Calculated properties

1. amorphous phase of In-Ga-Zn-O with 4:2:3 cation stoichiometry, O atom (bonded to 2 In and 1 Ga; 3.27 Å from the defect) at an O vacancy (charge 0; the missing O was bonded to 2 In and 1 Ga; nearest metals Ga at 1.4 Å, In at 1.8 Å, In at 2.3 Å, Zn at 2.7 Å and Zn at 3.4 Å): LAK on r2SCAN geometries (remark: such values missed their lab check; a learned potential made the glass) oxygen-17 quadrupolar coupling C_Q 4.94 MHz
2. low-density a-InGaZnO₄ (ρ = 4.75 g/cm³), O atom (bonded to 1 In and 2 Ga; 2.60 Å from the defect) at an O vacancy holding one H (charge +1; as H on metal; the missing O was bonded to 1 In and 2 Ga; nearest metals In at 2.0 Å, Ga at 2.7 Å, Ga at 2.9 Å, Zn at 3.2 Å and Zn at 3.3 Å): HSE06 on r2SCAN geometries (remark: such values missed their lab check; a learned potential made the glass; includes a lasting rearrangement of the glass) oxygen-17 quadrupolar coupling C_Q 5.76 MHz
3. amorphous-phase In₂O₃, O atom (bonded to 4 In at 2.11 to 2.40 Å), defect-free, quenched sample 4: LAK on r2SCAN geometries (remark: such values missed their lab check; a learned potential made the glass) oxygen-17 quadrupolar coupling C_Q -1.92 MHz
4. amorphous phase of In-Ga-Zn-O with 2:1:1 cation stoichiometry, O atom (bonded to 1 In and 2 Zn; 3.96 Å from the defect) at an O vacancy (charge +2; the missing O was bonded to 2 In, 1 Ga and 1 Zn; nearest metals Zn at 2.2 Å, Ga at 2.4 Å, In at 2.4 Å, In at 2.6 Å and Zn at 3.5 Å): r²SCAN (remark: such values missed their lab check; a learned potential made the glass; the sign means little, as η is near 1) oxygen-17 quadrupolar coupling C_Q 4.60 MHz, quadrupolar asymmetry 0.95